Calculated properties

r2SCAN+U (on a learned potential's structures, which DFT didn't relax again where its forces were small, with any size correction from that potential's own relaxations) predicts that ZrVO4 [P2/c] (remark: here with no correction for the supercell's size) has a 3D O vacancy migration barrier of 0.90 eV.